First-principles data

20 µm, 7×10¹⁵ cm⁻³ doped 3C-SiC drift region by VASP (PBE) (remark: an upper limit) → log₁₀ of the tunnelling current density J_t at the breakdown voltage -20 A/cm²
10 µm of 4H-C, doped to 1e16 cm⁻³ by VASP (mBJ) (remark: an upper limit) → log₁₀ of the tunnelling current density J_t at the breakdown voltage -20 A/cm²
Ga2AsP (1.5 µm, 1e15 cm⁻³ doping) by VASP (mBJ) (remark: an upper limit) → log₁₀ of the tunnelling current density J_t at the breakdown voltage -20 A/cm²
14 µm, 2×10¹⁵ cm⁻³ doped 3C-BN drift region by VASP (PBE) (remark: an upper limit) → log₁₀ of the tunnelling current density J_t at the breakdown voltage -20 A/cm²
Al3InP4 (1.05 µm, 1e15 cm⁻³ doping) by VASP (mBJ) (remark: an upper limit) → log₁₀ of the tunnelling current density J_t at the breakdown voltage -20 A/cm²
InP (0.95 µm, 1e15 cm⁻³ doping) by band-to-band tunnelling in the simulated diode, from HSE06-matched PBE bands → log₁₀ of the tunnelling current density J_t at the breakdown voltage -13.8 A/cm²
AlGa3As2P2 (1 µm, 1e15 cm⁻³ doping) by VASP (mBJ) (remark: an upper limit) → log₁₀ of the tunnelling current density J_t at the breakdown voltage -20 A/cm²
0.95 um GaInP2 (dopant conc. 3E+16 cm-3) by band-to-band tunnelling in the simulated diode, from HSE06-matched PBE bands → log₁₀ of the tunnelling current density J_t at the breakdown voltage -16.3 A/cm²